- Ge-terminated Si(001)-(2×1), clean apart from the reaction site, with Ge as the top atomic layer, reaction SnH2* → Sn* + H2(g) (elimination from an adsorbed fragment; the group's H leaves with one of its own H atoms) bridging the two atoms of one dimer (Ge and Ge), 2.36 nm² cell: transition-state theory on HSE06-D3(BJ)//r2SCAN+rVV10 (remark: not checked against measurements; the surface rearranged as it relaxed) log10 of the rate constant in s⁻¹ from the start of the path at 400 °C 6.4, log10 of the rate constant in s⁻¹ from the start of the path at 600 °C 7.9, log10 of the rate constant in s⁻¹ from the start of the path at 800 °C 8.9, log10 of the rate constant in s⁻¹ from the start of the path at 1000 °C 9.5
- otherwise clean Si(001)-2×1, reaction SiH2CH3* → SiH2* + CH3* (decomposition of an adsorbed fragment; the group's CH3 moves to a surface Si atom that is bonded to its site, and its Si atom bonds to a surface Si atom that is bonded to its site) at neighbouring atoms of two dimers in one row (Si-SiH2CH3 and Si-H), 2.36 nm² cell: transition-state theory on r2SCAN+rVV10 (remark: this method missed its lab check on barriers; a bare dimer is flat rather than buckled in some state) log10(k/s⁻¹) at 400 °C 3.2, log10(k/s⁻¹) at 600 °C 5.2, log10(k/s⁻¹) at 800 °C 6.4, log10(k/s⁻¹) at 1000 °C 7.2